1. bare Mo(110), surface Mo atom (bonded to 10 Mo, and to 2 C of the adsorbate; level with the adsorbate-free surface's top heavy atom) beside intact adsorbed CoCp2, coverage 0.89 per nm²: PBEsol ΔSCF on r2SCAN+rVV10 geometries (remark: its lab check passed, but had no case like this; partly dissociated, with a bond stretched by over 18%) Mo 3d5/2 binding energy (referenced to the Fermi level, calibrated to one measured line) 227.75 eV, Mo 3d5/2 binding energy shift relative to the substrate peak -0.15 eV